According to PBE+D3(BJ), selenium (Se) (P3121) (shear strain of +1.2% between the [0001] and [11-20] directions) has a mean NN distance of 2.443 Å, a min. Se–1NN distance of 2.443 Å and a longest center-to-vertex distance in the Se coordination polyhedron of 2.445 Å.
At the PBEsol level, KLaO4Zr (P4/nmm) shows an elastic tensor component C33 of 125.9 GPa, an elastic tensor component C44 of 36.59 GPa, a νH of 0.302, a vL (polycrystal) of 5.387 km/s, a S-wave velocity of the polycrystalline material of 2.869 km/s and a Debye temperature from elastic wave velocities of 381.5 K.